Computed values

| crystal | case | functional | remark | result |
|---|---|---|---|---|
| SiO2 on polar 4H-SiC surfaces | Si atom (bonded to 4 C at 1.91 to 2.01 Å; 2.8 Å from the defect's centre; 1.1 Å into the 4H-SiC from the interface at the C face (000-1) of 4H-SiC) at an O vacancy (charge 0; 0.7 Å into the amorphous SiO2 from the interface at the C face (000-1) of 4H-SiC) in a stack | r²SCAN ΔSCF on HSE06 geometries | atoms' shifts narrowly missed their lab check; one small model of the interface; the frozen core made Si's shifts 12% too large in test molecules | shift in the silicon 2p core-electron binding energy from its mean inside the pristine 4H-SiC 0.69 eV |
| HfO2/SiO2 on strained Si0.5Ge0.5(001) with the in-plane lattice constant of Si | Si atom (bonded to 1 O at 1.68 Å, 2 Si at 2.39 to 2.48 Å and 1 Ge at 2.47 Å; 1.3 Å from the defect's centre; 0.3 Å into the Si0.5Ge0.5 from the Si0.5Ge0.5/SiO2 interface at the channel's upper face) at an O vacancy (charge 0; 0.1 Å into the amorphous SiO2 from the Si0.5Ge0.5/SiO2 interface at the channel's upper face) in a stack | PBEsol ΔSCF on HSE06 geometries | atoms' shifts narrowly missed their lab check; one small model of the interface; the alloy is an ordered stand-in; the frozen core made Si's shifts 12% too large in test molecules | Si 2p core-level shift relative to the same atom in the defect-free structure -0.63 eV; initial-state contribution to the Si 2p core-level shift relative to the same atom without the defect -0.22 eV; Si 2p chemical shift due to final-state effects, relative to the same atom in the defect-free system -0.41 eV |
| 4H-carborundum | (Ti_Si–H_i) defect complex, 4H polytype, charge +1, on the Si site with 4 C at 1.88 to 1.89 Å, atom: Si with 4 C at 1.84 to 1.98 Å and 1 Ti at 2.57 Å, 2.6 Å from the defect | r²SCAN ΔSCF | such values missed their lab check; the frozen core may make Si's shifts 10 to 20% too large | Si 2p core-level shift relative to the same site in the perfect crystal 0.59 eV; Si 2p binding energy minus its site-averaged value in the defect-free lattice 0.61 eV; initial-state component of the silicon 2p XPS chemical shift, referenced to the same crystallographic site in the defect-free host 0.64 eV; final-state contribution to the Si 2p core-level shift relative to the same site in the perfect crystal -0.05 eV |
| nitrided SiO2 on Si(001) | Si atom (bonded to 1 N at 1.75 Å, 1 S at 2.16 Å and 2 Si at 2.34 to 2.36 Å; bonded to the added S; 1.2 Å into the Si from the interface) at a regular Si-Si bond with added S (charge 0; 0.9 Å into the Si from the interface) in a stack | PBEsol ΔSCF on HSE06 geometries | atoms' shifts narrowly missed their lab check; one small model of the interface; the frozen core made Si's shifts 12% too large in test molecules | Si 2p core-level shift relative to the same atom in the defect-free structure 0.33 eV; initial-state contribution to the Si 2p core-level shift relative to the same atom without the defect 0.23 eV; Si 2p chemical shift due to final-state effects, relative to the same atom in the defect-free system 0.10 eV |